Calculations on V_Sc⁰ (5-fold site) in Sc₈As₃PTe₃ [R3̄m] (supercell size: 30 atoms) with r2SCAN+SOC (remark: doubtful: the average over energy may be far from the value at the Fermi level itself, and can even change the other way) yield a density of electronic states g(E) within roughly 0.4 eV on either side of the Fermi level of 0.533 states/eV per atom.

Calculations on monoclinic AlNbO₄(001) (slab thickness = 18.5 Å) with HSE06@PBE yield an E_vac − E_CBM of 2.86 eV.